| formula | space group | case | functional | remark | result | measured |
|---|---|---|---|---|---|---|
| PdPt₂Al intermetallic | #123 | - | SevenNet-0 (machine-learned potential) | - | GH 47.91 GPa; modulus of elasticity (Hill average) 132.5 GPa; stiffness matrix element C11 237.8 GPa; stiffness matrix element C12 160.7 GPa; stiffness matrix element C13 167.5 GPa; stiffness matrix element C33 227.8 GPa | - |
| Ta3Nb5N8 | P3m1 | - | MACE-MPA-0 (machine-learned potential) | - | volume per atom 10.9 Å^3/atom | - |
| nitrogen | #12 | at p = 2 GPa | HSE06+BSE | - | binding energy E_bind of the lowest momentum-direct exciton 5.433 eV; lowest optically allowed excitonic transition energy 7.505 eV; index of refraction at 589 nm (excitons included) 1.486 | N2 (solid) at ambient pressure: refractive index 1.22 (at 488 nm, 60 K) |
| Al₃NiCuIrY₃ | #189 | - | SevenNet-0 (machine-learned potential) | - | transverse sound velocity vt of the polycrystalline aggregate 1.821 km s⁻¹; θD^el 229.4 K | - |
| Cd8SeTe7 | Pmm2 | - | DFT-HSE06 | - | calculated smallest direct gap 1.390 eV; hole eff. mass (directional harmonic avg.) 0.225 m_e | - |
| MgHgS₂ (magnesium mercury sulfide) | #8 | biaxially strained by +2% in the (001) plane | PET-OMat-S (machine-learned potential) | - | E_strained − E_unstrained 3.871 meV per atom; mean biaxial stress (tension positive) 1.216 GPa | - |
| CrKCs₂BrCl₅ | #107 | - | SevenNet-l3i5 (machine-learned potential) | - | bulk modulus 16 GPa | - |
| AuHg₂AlS₄ (gold mercury aluminum sulfide) | #121 | using the AgHg₂AlS₄ cell parameters | M06-SX | - | calculated band-gap energy 1.17 eV | - |
| AlGa₃TeSe₃ | #156 | at p = 2 GPa | rev-vdW-DF2 | - | volume per atom 24.9 Å^3/atom | - |
| BeMg3S2Se2 | R3m | - | DFT-r2SCAN | - | effective mass of electrons 0.27 m_e | - |
| BaGa2In2O7 | R32 | - | DD-RSH-CAM | - | calculated smallest direct gap 5.039 eV | - |
| In5AlN4Sb2 | P3m1 | - | DFT-PBEsol | without LO-TO splitting | ω_max(Γ) 737 cm⁻¹ | - |